First-principles data

Q: What does r2SCAN+SOC give for an In-on-Pd substitution (site 2 of 3) in La2Pd4Al3Si (space group P-4m2, #115) (1-in-16 replacement)?
A: The average DOS within approximately ±0.4 eV of the Fermi level is 0.570 states/eV per atom.

Q: What does v2-sregTM give for a neutral Sb vacancy (10-fold site) in Hf5Sb3 (space group Fmmm) (32-atom cell)?
A: The average DOS within approximately ±0.4 eV of the Fermi level is 0.663 states/eV per atom.

Q: What does hybrid DFT (HSE06) give for a neutral vacancy on the Ba sublattice in BaPd2Ga (space group Pmmn, #59) (32 atoms per supercell)?
A: The average DOS within approximately ±0.4 eV of the Fermi level is 0.341 states/eV per atom.

Task: estimate the DFT (r2SCAN) result for a Mg-on-Ir substitution in A15 Cr3Ir (25% Mg doping).
Answer: average DOS within approximately ±0.4 eV of the Fermi level 1.109 states/eV per atom

Q: What does hybrid DFT (HSE06) give for Ti4RhBi2 (space group C2/c, #15) (remark: doubtful: the average over energy may be far from the value at the Fermi level itself, and can even change the other way)?
A: The average DOS within approximately ±0.4 eV of the Fermi level is 0.569 states/eV per atom.

Task: estimate the DFT (r2SCAN) result for a neutral Rh antisite on the Ti site in TiRhP (space group P31m, #157) (27 atoms per supercell).
Answer: average DOS within approximately ±0.4 eV of the Fermi level 0.606 states/eV per atom

Task: estimate the DFT (r2SCAN) result for InGeGaTe3 (space group P3m1, #156).
Answer: average DOS within approximately ±0.4 eV of the Fermi level 0.363 states/eV per atom

Task: estimate the DFT (r2SCAN) result for a Fe-on-Cu substitution (site 1 of 2) in La3Cu2BiO8 (space group P4mm, #99) (1-in-4 replacement).
Answer: average DOS within approximately ±0.4 eV of the Fermi level 0.105 states/eV per atom and largest atomic spin magnetic moment 2.729 μ_B